Calculated properties

| compound | case | theory | remark | result |
|---|---|---|---|---|
| gaseous PtF(acac) | name: (acetylacetonato)fluoroplatinum | ωB97X-D3(BJ) | - | r(Pt-F) 1.923 Å; minimum center–ligand bond length r(Pt–O) 1.936 Å; maximum centre-to-ligand Pt–O distance 1.986 Å; smallest angle subtended at platinum by its fluorine and oxygen neighbours 94 degrees; widest angle at platinum between Pt–F and Pt–O bonds 171 degrees; O-Pt-O bond angle 95 degrees |
| metathesis reaction PtHF₅ + SiH₄ → PtH₂F₄ + SiH₃F in the gas phase | - | ωB97X-D3(BJ) | a species has a lower, rearranged form | distance between the Pt and F atoms of the reacting bond in the first reactant 1.86 Å; Mayer's bond order for the reacting platinum-fluorine bond in the first-listed reactant 0.86; Hirshfeld charge of Pt in the first reactant 0.90 e |